First-principles data

DFT-PBEsol gives sphalerite-structure Al0.67Sc0.33N:(Mg,Hf) with 2.08 at.% Mg and 2.08 at.% Hf relative to all cations (fully relaxed Al30Sc16HfMgN48 supercell, one special quasi-random structure) (remark: not checked against measurements) a total energy relative to the wurtzite structure of 112.4 meV per formula unit.